Computed values

MgO (magnesia), neutral interstitial hydrogen atom, supercell of 32 atoms, under magnesium-rich conditions; PET-OMat-S (machine-learned potential); defect formation enthalpy ΔHf 3.75 eV